CoCuAl (F-43m) was studied in PBE, where its magnetic moment per atom equals 0.21 μ_B/atom.